DFT results

According to r2SCAN meta-GGA, Ga1 Ni1 Si1 (I4/mmm, No. 139) has a mass density of 6.24 g/cc, a crystal binding energy relative to isolated atoms of 4.32 eV/atom and a D(E_F) of 0.235 per eV per atom.

According to r2SCAN meta-GGA, Ca1 Cr1 F4 (P4/mcc, No. 124) has a mass density of 3.36 g/cc, a decomposition energy (negative if stable) of 129 meV atom⁻¹ and a crystal binding energy relative to isolated atoms of 4.89 eV/atom.